First-principles data

| crystal | symmetry | system | theory | remark | result |
|---|---|---|---|---|---|
| LiNbO3-type ZnGeO3 | R3c | copper substitutional on zinc, 1 in 8 | GGA-PBEsol | - | substitutional energy 2.41 eV |
| (101)-oriented Cu2 La2 Mg1 surface | P4/mbm | 3.5 Å film | r²SCAN | - | ⟨d_NN⟩ 2.699 Å; geometric slab thickness excluding atomic radii 2.666 Å; min. internuclear distance 2.499 Å |
| Ca3PClI2 | P4/mmm | - | PBEsol+D3(BJ) | - | orientationally averaged effective hole mass (harmonic average) 0.287 m_e; polycrystalline shear modulus in the Voigt-Reuss-Hill approximation 25.32 GPa; Hill Young's modulus E_H 62.86 GPa; elastic stiffness constant C11 104.4 GPa; elastic stiffness constant C12 14.06 GPa; elastic stiffness constant C13 7.75 GPa |
| In1 Li1 Nb1 Rh1 | F-43m | - | r²SCAN | doubtful | orientationally averaged effective hole mass (harmonic average) 0.309 m_e |
| Ni4Zn | - | (110) film, about 12 Å thick ({210} on the underlying cubic axes), with Cu for the outermost Ni | HISS | - | magnetic moment per atom 0.60 μ_B/atom |
| ScInW2O8 | P-3m1 | - | DFT-LDA | - | polycrystalline shear modulus in the Voigt-Reuss-Hill approximation 17.17 GPa; Hill Young's modulus E_H 45.96 GPa; elastic stiffness constant C11 98.48 GPa; elastic stiffness constant C12 53.09 GPa |
| (11-20)-oriented As1 Ga4 In1 Sb4 surface | R3m | 6.5 Å film | GGA-PBEsol | - | ionization potential (IP) 4.71 eV |
| O12 Se3 W1 | R-3 | - | r²SCAN | - | computed energy band gap 1.44 eV |